Computed values

- Au6Zn8Sn (R-3), Ga substituting for Zn (6-fold site), 1 in 16: BEEF-vdW (remark: doubtful: it includes the strain energy of another functional's geometry) substitution energy 0.04 eV
- stannite Cu2HgSnS4, Pt_Sn, 1 out of 5: HSE06 (remark: doubtful: it includes the strain energy of another functional's geometry) substitution energy 2.31 eV
- A15 Nb3Si (Pm-3n), Li substituting for Nb, 1 in 24: r2SCAN+SOC substitution energy 0.92 eV
- RuCu3Zn4 (P4/mmm), Al substituting for Zn, 1 in 16: PET-OMat-S (machine-learned potential) substitution energy -0.59 eV
- Ba2HfFeO6 (#225), Cl_O, 1 out of 18: PBEsol substitution energy 2.04 eV
- monoclinic diarsenic tritelluride, Pb_Te (site 3 of 3), 1 out of 18: r2SCAN+rVV10 substitution energy 0.48 eV
- ordered In0.4Ga0.6N (#119), P_N (site 2 of 3), 1 out of 25: LDA (remark: doubtful: it includes the strain energy of another functional's geometry) substitution energy 2.07 eV
- MgRhSb (#216), In_Mg, 1 out of 8: r2SCAN+D3(BJ) substitution energy 0.40 eV